Simulation summary

Calculations on tetragonal AlPd2Y5 (space group I4/mcm) with r²SCAN yield a magnetic polarization J of 0.041 T and a spin polarization ratio at the Fermi level of 2 %.

Calculations on hexagonal AgBi2Ti6 (space group P-62m) with r²SCAN yield a K_0 of 105 GPa.

With r²SCAN, we obtain for SrCaAg2As2 (space group P-3m1) a band-gap shift per unit pressure of 58.6 meV/GPa, a calculated volumetric deformation potential of the energy gap of -3.14 eV, a calculated dE_g^dir/d ln V of -3.14 eV and a bulk modulus of 53.6 GPa.

Calculations on tetragonal NiPd6Zn2 (space group P4_2/mnm) with r²SCAN yield an average partial charge on nickel by Bader partitioning of 0.35 e, an average partial charge on palladium by Bader partitioning of -0.24 e and an average partial charge on zinc by Bader partitioning of 0.54 e.

With r²SCAN, we obtain for monoclinic Au6SnZn (space group C2/m) a ħω_p (intraband, unscreened) of 7.23 eV, a smallest eigenvalue of the unscreened plasma frequency tensor of 6.72 eV, a plasmonic quality factor −ε_1/ε_2 at 633 nm of 1.3, a total solar absorptance of an opaque surface of 23 %, a VLT (10 nm film) of 31 % and an energy width ΔE of the hyperbolic window of 0.00 eV.

With r²SCAN, we obtain for Y4SiN3 (space group P63/mmc) (remark: metallic, and in good metals electrons carry most of the heat) a K/G of 1.45, a speed of sound (longitudinal) of 7.02 km/s, a shear sound velocity of 4.20 km/s, an average acoustic velocity of 4.65 km/s, a θ_Debye of 541 K and a minimum lattice thermal conductivity of 1.3 W/m-K.

With r²SCAN, we obtain for orthorhombic Al2CeMn (space group Cmcm) an Al 3p electron count per atom (filled states) of 2.1 and a band center ε_3p − E_F of occupied Al states of -2.83 eV.

With HSE06, we obtain for triclinic BiF8H2Rb (space group P-1) a calculated minimum direct band gap of 5.17 eV, a calculated E_g^SOC of 5.18 eV and a calculated smallest same-k valence-to-conduction gap with SOC of 5.21 eV.

With r²SCAN, we obtain for monoclinic Co3TiZr3 (space group C2/m) a logarithmic derivative of the magnetic moment with respect to volume of 11.9 and a bulk modulus of 131 GPa.

Calculations on orthorhombic ordered Hf0.5Ti0.5Ir (space group Cmcm) with r²SCAN yield a plasma energy of 4.27 eV, an RMS Fermi velocity of 4.34 ×10⁵ m/s, a ρλ of 12.7 ×10⁻¹⁶ Ω m², a minimum plasma frequency of 3.77 eV, a maximum plasma frequency of 4.86 eV and a resistivity–mean free path product along the best axis of 9.81 ×10⁻¹⁶ Ω m².

Calculations on orthorhombic BaGa2S2Se2 (space group Cccm) with r²SCAN+rVV10 yield an elastic stiffness C11 of 94.1 GPa, an elastic stiffness C12 of 19.6 GPa, an elastic stiffness C13 of 16.8 GPa, an elastic stiffness C22 of 52.8 GPa, an elastic stiffness C23 of 21.2 GPa and an elastic stiffness C33 of 52.4 GPa.

With r²SCAN, we obtain for orthorhombic Al2Au5Bi (space group Immm) an absorptive part of the interband relative permittivity at 3 eV of 10 and an absorptive part of the interband relative permittivity at 5 eV of 4.6.